DFT results

crystal	symmetry	system	theory	remark	result
loss of one Cl atom from adsorbed SiClF to the Co/Si-terminated CoSi(100) surface, leaving SiF* and Cl*	-	-	harmonic transition-state theory on rev-vdW-DF2	this method missed its lab check on barriers; the saddle has no imaginary mode on a rigid slab	log10 of the forward rate constant in s⁻¹ (200 °C) 9.1; log10 of the forward rate constant in s⁻¹ (300 °C) 9.7; log10 of the forward rate constant in s⁻¹ (400 °C) 10.2; log10 of the backward rate constant in s⁻¹ (300 °C, per site at unit coverages) 11.0
gaseous Te(SiMe3)2	-	name: bis(trimethylsilyl)tellurium	ωB97X-D3(BJ)	-	Hirshfeld charge on the Te atom -0.16 e; Hirshfeld charge on each trimethylsilyl ligand 0.08 e
wurtzite ZnO	-	Mn dopant on a Zn site (Mn_Zn), charge +1, spin 2, about Cs symmetry, nucleus: Zn with 4 O at 1.95 to 2.00 Å, 3.28 Å from the atom with the most spin	HSE06	-	quadrupole coupling eQVzz/h of ⁶⁷Zn 11.2 MHz; field-gradient asymmetry η 0.24; net spin on the atom (in its Voronoi cell) 0.005 electrons; net s spin on the atom (in its PAW sphere) 0.001 electrons; net p spin on the atom (in its PAW sphere) 0.002 electrons; net d spin on the atom (in its PAW sphere) 0.001 electrons
rutile TiO2 with 3 Te for Ti in 8 formula units	-	one quasi-random cell, stress-free, space group C2, the ideal rutile cell's axes a ≤ b	LDA	not checked against measurements; the cell is polar, so this may be a frozen ferroelectric's response; undoped rutile TiO2 comes out much too soft; includes local shifts around the defects	ionic polarization from formal charges 20.8 μC/cm²
monoclinic HfO2(001) sandwiched between Ti3AlC(001) electrodes	-	O atom (bonded to 3 Hf at 2.04 to 2.24 Å; 4.7 Å into the monoclinic HfO2(001) from the electrode's outer plane) in a stack	r2SCAN ΔSCF	atoms' shifts narrowly missed their lab check; one small model of the interface; the stack's own moments are left out; the shift's zero is unsure by a few tenths of an eV	core-level O 1s binding-energy shift (relative to the mean line 3 to 5.5 Å from the metal in the monoclinic HfO2(001)) -0.16 eV
amorphous In-Zn mixed oxide with a molar In-to-Zn ratio of 1:3	-	O atom (bonded to 2 In and 2 Zn; 3.42 Å from the defect) at an O vacancy holding one H (charge -1; as H on metal; the missing O was bonded to 1 In and 3 Zn; nearest metals Zn at 1.5 Å, Zn at 2.0 Å, Zn at 2.1 Å, In at 2.1 Å and In at 3.5 Å)	r2SCAN	such values missed their lab check; a learned potential made the glass; it may ionize in a larger cell; metals trap two of the electrons, and in HSE06 such forms are almost never as stable as charge +1	quadrupole coupling C_Q of ¹⁷O 1.56 MHz; field-gradient asymmetry η 0.85
amorphous phase of In-Ga-Zn-O with 3:2:1 cation stoichiometry	-	In atom (bonded to 4 O; to 5 O without the defect; 2.56 Å from the defect) at an O vacancy holding one H (charge +1; as H on metal; the missing O was bonded to 3 In and 1 Ga; nearest metals Ga at 2.1 Å, In at 2.2 Å, In at 2.3 Å, In at 2.6 Å and Zn at 3.6 Å)	LAK on r2SCAN geometries	such values missed their lab check, which had only other elements; a learned potential made the glass	quadrupole coupling C_Q of ¹¹⁵In 290 MHz
neutral Ga atom interacting with a neutral Ta atom in vacuum	-	spin-polarized (unrestricted), lowest state found	scalar-relativistic r2SCAN	-	expectation value of S² (2.4 Å apart) 6.07
baddeleyite-type HfO2	-	N–Ba defect pair (N_O–Ba_Hf), charge +2, at a 3-fold site of O, C1 symmetry, local vibrational mode: the 2nd highest of 2, an asymmetric O-N-O stretch	r2SCAN	its lab check passed, but had no case like this	harmonic wavenumber 872 cm-1; harmonic wavenumber (¹⁵N in place of ¹⁴N at the defect's N) 857 cm-1; harmonic wavenumber (¹⁸O in place of ¹⁶O at an O 1.39 Å from the defect's N) 858 cm-1
In,Nb-codoped polar orthorhombic ZrO2 (Pca2₁) with 6.25% In and 6.25% Nb on the cation sites	-	cell and ions relaxed to zero stress, single Zr28In2Nb2O64 SQS cell	HSE06 on r2SCAN+rVV10 geometries	not checked against measurements	computed band gap (counting any defect levels) 4.70 eV
amorphous In3GaZn2O8 with an amorphous Al2O3 overlayer	-	O atom (bonded to 3 Al at 1.74 to 2.02 Å; 4.8 Å from the defect's centre; 0.2 Å into the amorphous Al2O3 from the interface) at an O vacancy with added NH (charge 0; 1.1 Å into the amorphous In3GaZn2O8 from the interface) in a stack	PBEsol ΔSCF on HSE06 geometries	atoms' shifts narrowly missed their lab check; one small model of the interface	core-level O 1s binding-energy shift (relative to the same atom without the defect) 0.39 eV; initial-state part of the O 1s shift (relative to the same atom without the defect) 0.20 eV; final-state (screening) part of the O 1s shift (relative to the same atom without the defect) 0.19 eV
amorphous In-Ga mixed oxide with a molar In-to-Ga ratio of 1:5	-	O atom (bonded to 3 Ga; 3.37 Å from the defect) at interstitial H (charge +1; as a hydroxyl; nearest metals Ga at 2.3 Å, Ga at 2.6 Å, Ga at 2.6 Å, Ga at 2.7 Å and Ga at 2.9 Å)	HSE06 on r2SCAN geometries	such values missed their lab check; a learned potential made the glass	quadrupole coupling C_Q of ¹⁷O 4.03 MHz
Ga2O3 with an amorphous structure	-	O atom (bonded to 3 Ga; 2.32 Å from the defect) at interstitial H (charge +1; as a hydroxyl; nearest metals Ga at 2.4 Å, Ga at 2.6 Å, Ga at 2.6 Å, Ga at 3.1 Å and Ga at 3.4 Å)	r2SCAN	not checked against measurements; a learned potential made the glass; includes a lasting rearrangement of the glass; without the cell's charged background, about 0.2 eV higher per unit of positive charge; with the core hole its sign may differ	initial-state O 1s binding-energy shift (relative to its element's mean in the defect-free film) 0.44 eV; initial-state O 1s binding-energy shift (relative to the same atom without the defect) 0.29 eV
β-Si3N4(0001) surface with 6.0 NH2/nm² and 6.0 NH/nm²	-	reaction N-InMe2* + NH3 → N-InMe(NH2)* + CH4 (co-reactant's ligand exchange; following N-H* + InMe3 → N-InMe2* + CH4; the grafted In is bonded to one N and two NH2 of the surface), 1.50 nm² slab cell	HSE06-D3(BJ)//r2SCAN+rVV10	r2SCAN+rVV10 missed its lab check on barriers	activation barrier (from the adsorbed state) 1.39 eV; transition-state energy (relative to the separated reactants) 0.99 eV; reverse barrier (from the adsorbed products) 1.68 eV
reaction NH3* + Cl* → NH2* + HCl* on Si-terminated ZrSi2(021) (axes c < a < b)	-	-	r2SCAN+rVV10//rev-vdW-DF2	the same calculation in rev-vdW-DF2 missed its lab check	activation barrier from the separately adsorbed reactants 1.30 eV
LaPt	Cmcm	(100) top surface, current in that plane and perpendicular to [001], single crystal with fully diffuse surfaces	r2SCAN + a Boltzmann size-effect model	not checked against measurements; its bulk resistivity comes from a calculation that missed its lab check	thin-film resistivity at 295 K (5 nm thick) 36.1 μΩ cm; thin-film resistivity at 295 K (10 nm thick) 30.6 μΩ cm; thin-film resistivity at 295 K (20 nm thick) 27.7 μΩ cm